Simulation summary

GGA-PBEsol gives copper diffusing along a symmetric Σ3 (112)[11̄0] tilt boundary in FCC iridium (remark: the same calculation in r2SCAN missed its lab check; may depend on the cell's width) a diffusion barrier of the Cu interstitial or interstitialcy along [111̄] of 2.62 eV.